{"formula": "Hf4N3", "sg": "R-3m", "xc": "r²SCAN", "average DOS within approximately ±0.2 eV of the Fermi level [states/eV per atom]": 0.310}
{"formula": "Ru₉Pt", "sg": "P-6m2", "xc": "MACE-MPA-0 (machine-learned potential)", "remark": "without LO-TO splitting", "ω_max(Γ) [1/cm]": 223}
{"formula": "KS₃", "sg": "C2", "xc": "GGA-PBEsol", "formation energy per atom [eV per atom]": -0.52}
{"formula": "LaIr₂Ga₂", "sg": "P4/nmm", "xc": "r²SCAN", "average DOS within approximately ±0.2 eV of the Fermi level [states/eV per atom]": 0.433, "G_Hill [GPa]": 42.64, "isotropic Young's modulus in the Voigt–Reuss–Hill (VRH) scheme [GPa]": 116.5, "elastic constant C11 [GPa]": 211.7, "elastic constant C12 [GPa]": 97.14, "elastic constant C13 [GPa]": 120.1}
{"formula": "CaPdPb₄", "sg": "Cmcm", "xc": "r²SCAN", "volumetric mass density [g/cm³]": 9.701, "average nearest-neighbour interatomic distance [Å]": 2.992, "a-axis length [Å]": 4.681, "unit-cell parameter b [Å]": 18.64, "length of lattice vector c [Å]": 7.651, "avg. 1NN shell distance (Pb site) [Å]": 3.318}
{"formula": "C₆H₄F₈N₂O₆", "sg": "P-1", "xc": "r2SCAN+D3(BJ)", "remark": "doubtful", "average electron effective mass [m0]": 7.77}
{"formula": "Ir7Al3", "sg": "C2/m", "case": "+1% biaxial strain in the (010) plane", "xc": "r²SCAN", "average volume per atom [Å³/atom]": 14.1}
{"formula": "UPdCu₄", "sg": "F-43m", "xc": "MACE-MPA-0 (machine-learned potential)", "G_Hill [GPa]": 52.89, "isotropic Young's modulus in the Voigt–Reuss–Hill (VRH) scheme [GPa]": 139.2, "elastic constant C11 [GPa]": 195.3, "elastic constant C12 [GPa]": 91.68, "elastic constant C44 [GPa]": 53.61, "Voigt-Reuss-Hill Poisson ratio ν_VRH": 0.316}
{"formula": "WSBr₄", "sg": "P-1", "case": "on the lattice of WSCl4", "xc": "LDA", "directional harmonic mean hole mass ⟨1/m_h*⟩⁻¹ [m0]": 0.920}
{"formula": "BeAg₂SiS₄", "sg": "P1", "xc": "PET-OMAD-S (machine-learned potential)", "G_Hill [GPa]": 22.88, "isotropic Young's modulus in the Voigt–Reuss–Hill (VRH) scheme [GPa]": 62.01, "maximum phonon frequency at Γ (simulation cell) [1/cm]": 641.6, "energy per atom referenced to the I-4 atomic arrangement [meV atom⁻¹]": 36.25, "Voigt-Reuss-Hill Poisson ratio ν_VRH": 0.355, "longitudinal wave velocity of the polycrystalline aggregate [km/s]": 4.900}
{"formula": "Ag3GeF7", "sg": "R3m", "case": "on the lattice of Ag3TiF7", "xc": "HSE06", "calculated minimum vertical band gap [eV]": 2.777, "median optical transition energy [eV]": 11.82}
{"formula": "Li₅HF₄", "sg": "R-3m", "xc": "PET-MAD-S 1.6+D3(BJ) (machine-learned potential)", "lowest q = 0 optical phonon frequency ν_opt (minus sign if imaginary) [1/cm]": 116.1}
{"formula": "AuSnAs", "sg": "C2", "xc": "TM", "remark": "doubtful: it relaxed to a cell whose proportions differ from the given one's by over 8%", "formation energy per atom [eV per atom]": -0.03}
{"formula": "ZnPbHg₄S₂Se₄", "sg": "Cm", "xc": "r2SCAN0", "calculated minimum vertical band gap [eV]": 2.156}
{"formula": "Sb2Ga2P3As", "sg": "P3m1", "xc": "WC", "average DOS within approximately ±0.2 eV of the Fermi level [states/eV per atom]": 0.323}
{"formula": "C₃H₅AuClN", "sg": "P2₁/m", "xc": "revPBE0", "calculated E_gap [eV]": 5.64}